{"compound": "hafnium titanium nickel silicide HfTiNi2Si4", "space_group": "Pm, No. 6", "system": "+2% uniaxial strain along [100]", "method": "MACE-MPA-0 (machine-learned potential)", "elastic strain energy [meV/atom]": 2.653, "uniaxial stress σ (positive in tension) [GPa]": 3.001}
{"compound": "zirconium titanium oxide ZrTi3O8", "space_group": "P-4m2, No. 115", "system": "-2.4% biaxial strain in the (110) plane", "method": "rev-vdW-DF2", "elastic strain energy [meV/atom]": 9.207, "half-trace of the in-plane stress tensor (compression negative) [GPa]": -4.999}